Computed values

We ran DFT-r2SCAN on a Ga atom (bonded to 5 O; 3.91 Å from the defect) at interstitial H (charge -1; as a hydroxyl; nearest metals Ga at 2.5 Å, Ga at 2.5 Å, Ga at 2.5 Å, Zn at 2.6 Å and Ga at 3.2 Å) in amorphous Ga-Zn oxide (Ga:Zn = 5:1) (remark: not checked against measurements; a learned potential made the glass; metals trap two of the electrons; without the cell's charged background, about 0.2 eV higher per unit of positive charge; with the core hole its sign may differ) and found that its Ga 1s binding energy shift without final-state effects, relative to the Ga average in the defect-free film is -0.43 eV and its initial-state Ga 1s core-level shift (CLS) from the same atom's binding energy in the pristine structure is 0.12 eV.
We ran DFT-r2SCAN on a Ga atom (bonded to 5 O; 3.71 Å from the defect) at an O vacancy holding one H (charge +1; as H on metal; the missing O was bonded to 3 Ga; nearest metals Ga at 1.7 Å, Ga at 1.9 Å, Ga at 2.8 Å, Ga at 2.9 Å and Ga at 3.2 Å) in amorphous Ga2O3 (a-Ga2O3) (remark: not checked against measurements; a learned potential made the glass; without the cell's charged background, about 0.2 eV higher per unit of positive charge; with the core hole its sign may differ) and found that its Ga 1s binding energy shift without final-state effects, relative to the Ga average in the defect-free film is 0.29 eV and its initial-state Ga 1s core-level shift (CLS) from the same atom's binding energy in the pristine structure is 0.10 eV.
When a Ga atom (neighbours O at 1.84, 1.89 and 1.89 Å; H at 1.56 Å; nearest metal Zn at 3.15 Å; 1.56 Å from the defect) at an O vacancy holding two H (charge 0; as two H on metals; the missing O was bonded to 2 Ga and 1 Zn; nearest metals Ga at 2.0 Å, Zn at 2.0 Å, Ga at 2.3 Å, Ga at 3.2 Å and Ga at 3.2 Å) in amorphous Ga-Zn oxide (Ga:Zn = 2:1) is calculated with DFT-r2SCAN (remark: not checked against measurements; a learned potential made the glass; with the core hole its sign may differ), the Ga 1s binding energy shift without final-state effects, relative to the Ga average in the defect-free film is -0.14 eV and the initial-state Ga 1s core-level shift (CLS) from the same atom's binding energy in the pristine structure is 0.08 eV.
When a Ga atom (bonded to 5 O; 2.46 Å from the defect) at interstitial H (charge -1; as a hydroxyl; nearest metals Zn at 2.2 Å, Zn at 2.4 Å, Ga at 2.5 Å, Ga at 3.0 Å and Ga at 3.0 Å) in amorphous Ga-Zn oxide (Ga:Zn = 1:1) is calculated with DFT-r2SCAN (remark: not checked against measurements; a learned potential made the glass; metals trap two of the electrons; includes a lasting rearrangement of the glass; without the cell's charged background, about 0.2 eV higher per unit of positive charge; with the core hole its sign may differ), the Ga 1s binding energy shift without final-state effects, relative to the Ga average in the defect-free film is 0.28 eV and the initial-state Ga 1s core-level shift (CLS) from the same atom's binding energy in the pristine structure is 0.27 eV.
We ran DFT-r2SCAN on a Ga atom (bonded to 5 O; to 6 O without the defect; 2.20 Å from the defect) at an O vacancy holding two H (charge +2; as one H on metal and a hydroxyl; the missing O was bonded to 3 Ga; nearest metals Ga at 1.9 Å, Ga at 2.2 Å, Ga at 2.3 Å, In at 3.5 Å and Ga at 3.7 Å) in amorphous indium-gallium oxide (1:5 In:Ga) (remark: not checked against measurements; a learned potential made the glass; without the cell's charged background, about 0.2 eV higher per unit of positive charge; with the core hole its sign may differ) and found that its Ga 1s binding energy shift without final-state effects, relative to the Ga average in the defect-free film is 0.26 eV and its initial-state Ga 1s core-level shift (CLS) from the same atom's binding energy in the pristine structure is 0.93 eV.
We ran DFT-r2SCAN on a Ga atom (bonded to 4 O; 3.63 Å from the defect) at an O vacancy (charge 0; the missing O was bonded to 2 Ga; nearest metals Ga at 1.6 Å, Ga at 1.7 Å, Ga at 2.6 Å, In at 3.3 Å and In at 3.5 Å) in amorphous In-Ga oxide (In:Ga = 1:2) (remark: not checked against measurements; a learned potential made the glass; with the core hole its sign may differ) and found that its Ga 1s binding energy shift without final-state effects, relative to the Ga average in the defect-free film is 0.47 eV and its initial-state Ga 1s core-level shift (CLS) from the same atom's binding energy in the pristine structure is 0.12 eV.
When a Ga atom (neighbours O at 1.80, 1.82 and 1.86 Å; H at 1.69 Å; nearest metal Ga at 3.15 Å; 1.69 Å from the defect) at an O vacancy with one H 3.2 Å away (charge -1; as H on metal; the missing O was bonded to 3 In and 1 Ga; the metals nearest to the vacant site are Zn at 1.4 Å, In at 1.8 Å, In at 2.3 Å, Ga at 3.0 Å and Ga at 3.5 Å) in amorphous InGaZnO4 of low density (5.53 g/cm³) is calculated with DFT-r2SCAN (remark: not checked against measurements; a learned potential made the glass; metals trap two of the electrons, and in HSE06 such forms are almost never as stable as charge +1; includes a lasting rearrangement of the glass; without the cell's charged background, about 0.2 eV higher per unit of positive charge; with the core hole its sign may differ), the Ga 1s binding energy shift without final-state effects, relative to the Ga average in the defect-free film is 0.26 eV and the initial-state Ga 1s core-level shift (CLS) from the same atom's binding energy in the pristine structure is 0.52 eV.
When a Ga atom (bonded to 4 O; 3.41 Å from the defect) at an O vacancy holding one H (charge +1; as H on metal; the missing O was bonded to 1 In and 2 Ga; nearest metals Ga at 1.8 Å, In at 1.9 Å, Ga at 2.8 Å, Ga at 3.3 Å and Ga at 3.4 Å) in amorphous In-Ga-Zn oxide (In:Ga:Zn = 2:3:1) is calculated with DFT-r2SCAN (remark: not checked against measurements; a learned potential made the glass; without the cell's charged background, about 0.2 eV higher per unit of positive charge; with the core hole its sign may differ), the Ga 1s binding energy shift without final-state effects, relative to the Ga average in the defect-free film is 0.25 eV and the initial-state Ga 1s core-level shift (CLS) from the same atom's binding energy in the pristine structure is -0.08 eV.
When a Ga atom (bonded to 5 O; 3.83 Å from the defect) at an O vacancy (charge 0; the missing O was bonded to 2 In and 2 Ga; nearest metals In at 2.0 Å, Ga at 2.0 Å, Ga at 2.4 Å, In at 2.9 Å and In at 3.4 Å) in amorphous indium-gallium oxide (1:1 In:Ga) is calculated with DFT-r2SCAN (remark: not checked against measurements; a learned potential made the glass; with the core hole its sign may differ), the Ga 1s binding energy shift without final-state effects, relative to the Ga average in the defect-free film is 0.25 eV and the initial-state Ga 1s core-level shift (CLS) from the same atom's binding energy in the pristine structure is 0.01 eV.
When a Ga atom (bonded to 5 O; to 4 O without the defect; 3.76 Å from the defect) at interstitial H (charge -1; as H on metal; nearest metals Zn at 1.7 Å, In at 1.8 Å, In at 2.6 Å, In at 3.3 Å and Ga at 3.7 Å) in amorphous In-Ga-Zn oxide (In:Ga:Zn = 3:2:1) is calculated with DFT-r2SCAN (remark: not checked against measurements; a learned potential made the glass; usually not the lowest form at this charge; without the cell's charged background, about 0.2 eV higher per unit of positive charge; with the core hole its sign may differ), the Ga 1s binding energy shift without final-state effects, relative to the Ga average in the defect-free film is -0.15 eV and the initial-state Ga 1s core-level shift (CLS) from the same atom's binding energy in the pristine structure is 0.03 eV.
When a Ga atom (bonded to 5 O; 3.44 Å from the defect) at an O vacancy (charge +2; the missing O was bonded to 1 In and 2 Ga; nearest metals Ga at 2.6 Å, In at 2.6 Å, Ga at 2.8 Å, Ga at 3.0 Å and Ga at 3.2 Å) in a-In–Ga–Zn–O with cation ratio In:Ga:Zn = 1:4:1 is calculated with DFT-r2SCAN (remark: not checked against measurements; a learned potential made the glass; without the cell's charged background, about 0.2 eV higher per unit of positive charge; with the core hole its sign may differ), the Ga 1s binding energy shift without final-state effects, relative to the Ga average in the defect-free film is -0.20 eV and the initial-state Ga 1s core-level shift (CLS) from the same atom's binding energy in the pristine structure is 0.16 eV.
We ran DFT-r2SCAN on a Ga atom (bonded to 4 O; 3.02 Å from the defect) at an O vacancy (charge +2; the missing O was bonded to 1 Ga and 2 Zn; nearest metals Ga at 1.9 Å, Zn at 2.6 Å, Zn at 3.0 Å, Ga at 3.0 Å and Zn at 3.6 Å) in amorphous Ga-Zn oxide (Ga:Zn = 1:2) (remark: not checked against measurements; a learned potential made the glass; without the cell's charged background, about 0.2 eV higher per unit of positive charge; with the core hole its sign may differ) and found that its Ga 1s binding energy shift without final-state effects, relative to the Ga average in the defect-free film is -0.07 eV and its initial-state Ga 1s core-level shift (CLS) from the same atom's binding energy in the pristine structure is 0.07 eV.
When a Ga atom (bonded to 4 O; 3.10 Å from the defect) at interstitial H (charge -1; as H on metal; nearest metals Ga at 1.8 Å, In at 1.9 Å, Ga at 3.1 Å, Ga at 3.3 Å and Ga at 3.3 Å) in amorphous In-Ga-Zn oxide (In:Ga:Zn = 1:3:2) is calculated with DFT-r2SCAN (remark: not checked against measurements; a learned potential made the glass; usually not the lowest form at this charge; includes a lasting rearrangement of the glass; without the cell's charged background, about 0.2 eV higher per unit of positive charge; with the core hole its sign may differ), the Ga 1s binding energy shift without final-state effects, relative to the Ga average in the defect-free film is -0.02 eV and the initial-state Ga 1s core-level shift (CLS) from the same atom's binding energy in the pristine structure is 0.30 eV.
We ran DFT-r2SCAN on a Ga atom (bonded to 5 O; 2.12 Å from the defect) at an O vacancy (charge 0; the missing O was bonded to 1 Ga and 3 Zn; nearest metals Zn at 1.7 Å, Zn at 1.7 Å, Zn at 1.9 Å, Ga at 2.1 Å and Ga at 3.3 Å) in amorphous In-Ga-Zn oxide (In:Ga:Zn = 1:3:6) (remark: not checked against measurements; a learned potential made the glass; with the core hole its sign may differ) and found that its Ga 1s binding energy shift without final-state effects, relative to the Ga average in the defect-free film is 0.11 eV and its initial-state Ga 1s core-level shift (CLS) from the same atom's binding energy in the pristine structure is 0.04 eV.
When a Ga atom (bonded to 4 O; 3.58 Å from the defect) at interstitial H (charge -1; as H on metal; nearest metals Zn at 1.7 Å, Ga at 1.7 Å, Zn at 2.6 Å, Ga at 3.2 Å and In at 3.3 Å) in a-In–Ga–Zn–O with cation ratio In:Ga:Zn = 1:1:2 is calculated with DFT-r2SCAN (remark: not checked against measurements; a learned potential made the glass; usually not the lowest form at this charge; includes a lasting rearrangement of the glass; without the cell's charged background, about 0.2 eV higher per unit of positive charge; with the core hole its sign may differ), the Ga 1s binding energy shift without final-state effects, relative to the Ga average in the defect-free film is 0.23 eV and the initial-state Ga 1s core-level shift (CLS) from the same atom's binding energy in the pristine structure is -0.01 eV.
We ran DFT-r2SCAN on a Ga atom (bonded to 5 O; 1.85 Å from the defect) at an O vacancy (charge 0; the missing O was bonded to 2 In and 2 Ga; nearest metals In at 1.8 Å, Ga at 1.8 Å, In at 2.1 Å, Ga at 2.3 Å and Ga at 3.7 Å) in amorphous indium-gallium oxide (2:1 In:Ga) (remark: not checked against measurements; a learned potential made the glass; with the core hole its sign may differ) and found that its Ga 1s binding energy shift without final-state effects, relative to the Ga average in the defect-free film is 0.05 eV and its initial-state Ga 1s core-level shift (CLS) from the same atom's binding energy in the pristine structure is 0.26 eV.